Simulation summary

DD-PBE0 on HSE06 geometries run on 4H-silicon carbide, Cr(Si), 4H polytype, charge +1, spin 1/2, on the hexagonal site of Si, about C1 symmetry, nucleus: Cr with 4 C at 1.89 to 1.90 Å, part of the defect and with the most spin finished: Voronoi spin population of the atom = 1.159 electrons
PBEsol on HSE06 geometries run on diamond cubic silicon, Ga(Si)–Feᵢ complex, charge 0, spin 3/2, about C3v symmetry, nucleus: Fe with 9 Si at 2.44 to 2.80 Å and 1 Ga at 2.49 Å, part of the defect and with the most spin finished: Voronoi spin population of the atom = 2.224 electrons
PBEsol on HSE06 geometries run on monoclinic hafnium oxide (space group P2₁/c, no. 14), Hᵢ–Hᵢ complex, charge +1, spin 1/2, about C1 symmetry, nucleus: Hf with 7 O at 2.03 to 2.28 Å, 3.55 Å from the atom with the most spin (remark: this charge is never the stable one) finished: Voronoi spin population of the atom = 0.018 electrons